Calculations on the gas-phase dissociative ionization e⁻ + TeH(OEt) → TeH + OEt⁺ (rearranged) + 2 e⁻ with B2GP-PLYP-D3(BJ)//ωB97X-D3(BJ) (remark: not checked against measurements) yield a reaction threshold energy from thermochemistry at 0 K of 8.31 eV.

Calculations on the gas-phase dissociative ionization e⁻ + NEt → C2H5 + N⁺ + 2 e⁻ (parent molecule: ethylnitrene) with CCSD(T)//ωB97X-D3(BJ) (remark: not checked against measurements) yield a reaction threshold energy from thermochemistry at 0 K of 17.49 eV.